Computed values

RhIrFe₂Ti₄ (P4/mmm), 1 + 1 superlattice by optPBE-vdW -> calculated band gap 0.00 eV
Li₂GeTe₃ (Imm2) by r²SCAN -> calculated band gap 0.17 eV
ordered Mo₀.₅W₀.₅Ni₃ (P4/mmm), 1 + 1 superlattice by MACE-MPA-0 (machine-learned potential) -> volume 12.1 Å³ per atom
CrMnS₄ (P6̄m2), 1 + 1 superlattice by HLE17 -> density of states within about 0.4 eV of the Fermi level 0.410 states/eV per atom, spin polarisation near the Fermi level 65.63 %, largest spin moment on one atom 3.348 μB
PdCoGe₂ (Pmc2₁), 1 + 1 superlattice by PET-OMat-S (machine-learned potential) -> bulk modulus 137 GPa
SnPtSrSiGe (P4mm), 2 + 2 superlattice by r²SCAN -> volume 21.7 Å³ per atom
HfW2N (P4/nmm) by GGA-PBEsol -> density of states within about 0.4 eV of the Fermi level 0.509 states/eV per atom
ordered GeSe₀.₅Te₀.₅, 2D sheet, two layers, parallel, Se over a deeper Ge by mTASK (remark: doubtful) -> ionization potential 2.78 eV
FePdNi2 (P4/mmm) by MS1 -> formation energy -0.12 eV per atom
V₂GaInO₈ (P2), 1 + 1 superlattice by r²SCAN -> volume 10.4 Å³ per atom
CdZrHfC (C2/m), 2 + 2 superlattice by PET-OMat-S (machine-learned potential) -> formation energy -0.61 eV per atom
Pt₃Al₃Ti₂ (R3̄m), 1 + 1 superlattice by PET-OMat-S (machine-learned potential) -> bulk modulus 161 GPa
Ir₅WTi₃Ta₃ (Cmmm), 2 + 2 superlattice by GGA-PBEsol -> volume 15.3 Å³ per atom
Co₂YGe (Cmcm) by HSE06 -> calculated band gap 0.00 eV
Ti2Ni2SiGe (P21/m), 2 + 2 superlattice by r²SCAN -> density 6.515 g/cm³, mean distance to the nearest neighbour 2.405 Å, lattice constant a 6.180 Å, lattice constant b 3.678 Å, lattice constant c 7.039 Å, β of the conventional cell 90.52 °
CoMnN₂ (P4̄m2), 4 + 4 superlattice by SevenNet-0 (machine-learned potential) -> formation energy -0.13 eV per atom
Cu₂O₃ (Fdd2) by MACE-MPA-0+D3(BJ) (machine-learned potential) -> formation energy -0.54 eV per atom
AlCoRuNb (F4̄3m) by optB88-vdW -> net magnetic moment 0.23 μB per atom
GaAlCoIr₂FeMn₂ (Pmm2), 1 + 1 superlattice by HISS (remark: doubtful: the cells may differ in a second way, such as a distortion that only some of them made, so their differences needn't come from the stated change) -> density of states within about 0.4 eV of the Fermi level 0.285 states/eV per atom, spin polarisation near the Fermi level -11.11 %
Mg2Ga2S5, sheet, two layers, parallel, S over a deeper S by HISS -> ionization potential 6.48 eV
K6OS2 (P-3m1) by GGA-PBEsol -> elastic constant C33 39.79 GPa, elastic constant C44 14.60 GPa, highest zone-centre vibration of the computed cell 317.8 cm⁻¹, median energy of the optical transitions 5.779 eV, Poisson's ratio (Hill average) 0.249, longitudinal speed of sound in a polycrystal 4.272 km/s
SnHgSrBa (P4/mmm), 2 + 2 superlattice by PET-MAD-S 1.6 (machine-learned potential) -> formation energy -0.72 eV per atom
AuCoCaGe₂ (I4̄m2) by GGA-PBEsol -> density of states within about 0.4 eV of the Fermi level 0.590 states/eV per atom, spin polarisation near the Fermi level -20.09 %, shear modulus (Hill average) 41.26 GPa, Young's modulus (Hill average) 108.1 GPa, elastic constant C11 143.2 GPa, elastic constant C12 50.28 GPa
Ru₃V (Pm3̄m) by r²SCAN -> volume 13.4 Å³ per atom
AgPN₂ (I4̄2d) by PET-OMat-S+D3(BJ) (machine-learned potential) -> shear modulus (Hill average) 83.19 GPa, Young's modulus (Hill average) 217.3 GPa, elastic constant C11 299.6 GPa, elastic constant C12 110.8 GPa, elastic constant C13 152.3 GPa, elastic constant C33 253.2 GPa
Ni₂IrCoV₂Si₆ (Pc), 2 + 2 superlattice by HSE06 -> mean distance from Co to its 8 nearest neighbours 2.318 Å, mean distance from Ir to its 8 nearest neighbours 2.427 Å
Ni6SnSb (P-3m1), 2 + 2 superlattice by PET-OMat-S (machine-learned potential) -> volume 12.9 Å³ per atom
PtCo₃ (I4/mmm) by MACE-MPA-0 (machine-learned potential) -> formation energy -0.06 eV per atom
BiLi₂Sr₂SbTe₆ (P1̄), 2 + 2 superlattice by LDA -> calculated band gap 0.92 eV
Ni₂AsSe₂, 2D sheet, two layers, turned 180°, Se over As by r²SCAN -> density of states within about 0.2 eV of the Fermi level 0.469 states/eV per atom
CdSiN2 (I-42d) by r²SCAN -> volume 11.8 Å³ per atom
monoclinic BaBiO3 (C2/m) by SevenNet-0 (machine-learned potential) -> formation energy -1.87 eV per atom